{"compound": "tetragonal platinum monosulfide", "system": "-1.5% (001) biaxial strain", "method": "DFT (r2SCAN)", "mean electron effective mass [electron masses]": 1.08}
{"compound": "Pb2CdS2Se", "space_group": "Imm2", "method": "GLLB-SC", "mean electron effective mass [electron masses]": 0.20}
{"compound": "LuNiF5", "space_group": "C2/c", "method": "DFT (r2SCAN)", "remark": "doubtful", "mean electron effective mass [electron masses]": 4.05}
{"compound": "SrSn3Ti4O12", "space_group": "Amm2", "method": "DFT-PBEsol", "remark": "doubtful", "mean electron effective mass [electron masses]": 1.15}
{"compound": "GaAlBP3", "space_group": "Imm2", "method": "DFT-PBEsol", "mean electron effective mass [electron masses]": 0.34}
{"compound": "Ba2SnTe3", "space_group": "C2/c", "method": "GLLB-SC", "mean electron effective mass [electron masses]": 0.30}
{"compound": "Cs2TlCl3", "space_group": "Immm", "method": "DFT (LDA)", "remark": "doubtful", "mean electron effective mass [electron masses]": 0.69}
{"compound": "BaPdS2", "space_group": "Cmcm", "system": "-3% biaxial strain in the (001) plane", "method": "DFT-PBEsol", "remark": "doubtful", "mean electron effective mass [electron masses]": 0.53}
{"compound": "Ca3MgO12", "space_group": "C2", "method": "optB88-vdW", "mean electron effective mass [electron masses]": 1.90}
{"compound": "MgNa2SnS4", "space_group": "P-42m", "method": "SOGGA", "mean electron effective mass [electron masses]": 0.30}
{"compound": "kesterite CZGS", "method": "optB88-vdW", "mean electron effective mass [electron masses]": 0.10}
{"compound": "RbPbCl3 (rubidium lead trichloride)", "space_group": "R-3", "method": "hybrid DFT (HSE06)", "mean electron effective mass [electron masses]": 0.80}
{"compound": "PbGe2Br6", "space_group": "C2/m", "method": "r2SCAN+rVV10", "mean electron effective mass [electron masses]": 0.42}
{"compound": "CaTiCl6", "space_group": "R-3", "method": "DFT (LDA)", "remark": "doubtful", "mean electron effective mass [electron masses]": 2.16}
{"compound": "Cs2YScS4", "space_group": "P-3m1", "method": "vdW-DF3-opt2", "mean electron effective mass [electron masses]": 0.58}
{"compound": "C2H4N2O2", "space_group": "P21/c", "system": "at 1.5 GPa", "method": "DFT (LDA)", "mean electron effective mass [electron masses]": 1.32}
{"compound": "Mg2SiO4 (dimagnesium silicate)", "space_group": "P-3m1", "system": "-2.4% biaxial strain in (0001), no Poisson relaxation", "method": "DFT-PBEsol", "mean electron effective mass [electron masses]": 0.41}
{"compound": "CuIn5S4Se4", "space_group": "P-42m", "method": "DFT-PBEsol", "mean electron effective mass [electron masses]": 0.08}
{"compound": "NaSbF6 (sodium hexafluoroantimonate(V))", "space_group": "Fm-3m", "method": "WC", "mean electron effective mass [electron masses]": 0.96}
{"compound": "Cd6S5Te", "space_group": "R3", "system": "ε = +1% along [1-100], all other strain components zero", "method": "EV93", "mean electron effective mass [electron masses]": 0.17}
{"compound": "CaAl2S4 (calcium thioaluminate)", "space_group": "I422", "system": "uniaxially strained by -1.6% along [100]", "method": "DFT (LDA)", "mean electron effective mass [electron masses]": 0.47}
{"compound": "PbZn3S2Se2", "space_group": "Cmm2", "method": "PBEsol+D3", "mean electron effective mass [electron masses]": 0.27}
{"compound": "Sn3As4", "space_group": "P-43m", "method": "DFT (LDA)", "mean electron effective mass [electron masses]": 0.25}
{"compound": "ScInS2", "space_group": "P63/mmc", "method": "DFT-PBEsol", "remark": "doubtful: the gap is so narrow that the bands may be inverted", "mean electron effective mass [electron masses]": 0.38}